Crystal & Space group & Theory & Result \\
\hline
La4CoGa2 & P21/m & r2SCAN & magnetic moment 0.07 μB per atom \\
FrICl6 & R-3m & r²SCAN shifted to the HSE06 gap + spin-orbit coupling & computed onset above band gap 0.01 eV; onset of direct absorption at 10 per μm 2.64 eV; direct absorption at 589 nm 0.00 per μm; efficiency of an ideal solar cell 0.5 μm thick by direct absorption 12.8 % \\
NH$_{4}$CuPO$_{4}$·H$_{2}$O & #31 & r²SCAN+rVV10 & hole mass (along a) 0.77 m_e; hole mass (along c) 5.4 m_e \\
IrCuIn$_{2}$ & #38 & r2SCAN & interband ε2 (3 eV) 14; interband ε2 (5 eV) 10 \\
Cu$_{2}$ZnInSe$_{4}$ & #121 & r2SCAN & quadrupole coupling size (Zn) 2.05 MHz; highest NQR line (Zn) 0.616 MHz; field gradient Vzz (In) 0.07 ×10²¹ V/m²; field gradient's asymmetry (In) 0.00; quadrupole coupling size (In) 1.37 MHz; highest NQR line (In) 0.228 MHz \\
UScPt$_{6}$ & #123 & r2SCAN & computed band gap with spin-orbit coupling 0.00 eV \\
Ca2Pd5Sn & I4mm & r2SCAN & formation energy -0.64 eV per atom \\
NdNiIn$_{4}$ & #63 & r2SCAN & volume 22.4 Å³ per atom \\